Calculated properties

BaPt2GeBi (space group P21/m), (100) surface, 4.8 Å film / DFT (r2SCAN) / average distance from each atom to its closest neighbor: 2.648 Å / film thickness measured between the outermost atomic centers: 2.930 Å / separation of the closest pair of atoms: 2.458 Å
HfZrV2Se8 (space group C2/m), atomically thin sheet, 1L / DFT (LDA) / electronic density of states near the Fermi level (within about 0.2 eV): 0.585 states/eV per atom / spin polarisation near the Fermi level: 79.40 % / largest local magnetic moment (spin contribution): 1.078 μ_B